Q: What does r2SCAN meta-GGA give for cubic BaPb₃ intermetallic in Pm3̄m, cubic?
A: The density of states within about 0.4 eV of the Fermi level is 0.435 states/eV per atom.

Q: What does r2SCAN meta-GGA give for a neutral Ti vacancy defect (v_Ti) in hexagonal TiNiCd intermetallic in P6̄2m, hexagonal (27 atoms per supercell)?
A: The density of states within about 0.4 eV of the Fermi level is 0.797 states/eV per atom, the spin polarisation near the Fermi level is 10.92 %, the net spin moment of the cell is 4.863 μB and the largest spin moment on one atom is 0.475 μB.

Q: What does DFT-LDA give for Fe at the Rh position (Fe_Rh) in CsCl-type rhodium aluminide (substituted fraction x = 1/16)?
A: The density of states within about 0.4 eV of the Fermi level is 0.266 states/eV per atom.

Task: estimate the rev-vdW-DF2 result for ScHfAg2 in P4/mmm.
Answer: density of states within about 0.4 eV of the Fermi level 1.101 states/eV per atom

Task: estimate the r2SCAN+rVV10 result for Cl substituting for C in HfTaC2 in R-3m (25% Cl).
Answer: density of states within about 0.4 eV of the Fermi level 0.426 states/eV per atom

Q: What does r2SCAN meta-GGA give for hexagonal Nb₃CN₂ in P6̄m2, hexagonal?
A: The density of states within about 0.4 eV of the Fermi level is 0.376 states/eV per atom.

Task: estimate the SCAN result for hexagonal Ca₂Sc₂CP₂ in P6̄m2, hexagonal.
Answer: density of states within about 0.4 eV of the Fermi level 0.134 states/eV per atom

Q: What does DFT (PBEsol) give for W at the Mo position (W_Mo) in A15 trimolybdenum silicide in Pm3̄n, cubic (x_W = 4.17%)?
A: The density of states within about 0.4 eV of the Fermi level is 0.477 states/eV per atom.

Task: estimate the DFT-LDA result for trigonal HfTaNbC₃ (hafnium tantalum niobium carbide) in P3m1, trigonal.
Answer: density of states within about 0.4 eV of the Fermi level 0.295 states/eV per atom

Q: What does DFT-LDA give for a neutral Ru-on-Re antisite in ReRu in R-3m (32-atom cell)?
A: The density of states within about 0.4 eV of the Fermi level is 0.964 states/eV per atom.

Q: What does DFT (PBEsol) give for a neutral Ni vacancy defect (v_Ni) in trigonal PdNi₂ intermetallic in P3̄m1, trigonal (27 atoms per supercell)?
A: The density of states within about 0.4 eV of the Fermi level is 1.497 states/eV per atom, the spin polarisation near the Fermi level is -61.43 %, the net spin moment of the cell is 14.24 μB and the largest spin moment on one atom is 0.782 μB.

Q: What does WC give for the (11-20) surface of NiAs-type CrTe in P63/mmc (8.3 Å film)?
A: The density of states within about 0.4 eV of the Fermi level is 0.443 states/eV per atom, the spin polarisation near the Fermi level is 81.33 % and the largest spin moment on one atom is 4.214 μB.

Task: estimate the DFT (PBE) result for hexagonal CrTaSe₄ (chromium tantalum selenide) in P6̄m2, hexagonal (remark: doubtful).
Answer: density of states within about 0.4 eV of the Fermi level 0.468 states/eV per atom

Q: What does r2SCAN meta-GGA give for a neutral Nb vacancy defect (v_Nb) (site 1 of 2) in rhombohedral HfNb₃C₄ (hafnium niobium carbide) in R3̄m, rhombohedral (32 atoms per supercell)?
A: The density of states within about 0.4 eV of the Fermi level is 0.280 states/eV per atom.

Task: estimate the PW91 result for O at the N position (O_N) (next to 6 Nb) in trigonal Nb₂WCN₂ in P3m1, trigonal (substituted fraction x = 1/8).
Answer: density of states within about 0.4 eV of the Fermi level 0.129 states/eV per atom

Q: What does r2SCAN meta-GGA give for Sb at the Si position (Sb_Si) (site 3 of 4) in monoclinic LaTi₃Si₄ (lanthanum titanium silicide) in Pm, monoclinic (x_Sb = 6.25%)?
A: The density of states within about 0.4 eV of the Fermi level is 0.569 states/eV per atom.